Simulation summary

According to HISS, substitutional N on the O site near the amorphous Al2O3/bixbyite In2O3(001) interface (at a depth of 7.2 Å from interface 1 in bixbyite In2O3) (remark: one site in one model; shallow levels aren't counted; the defect moves or rebonds away from this site; a more oxidized form may be more stable) has a stable charge with the Fermi level at the VBM of bixbyite In2O3 of 5 e.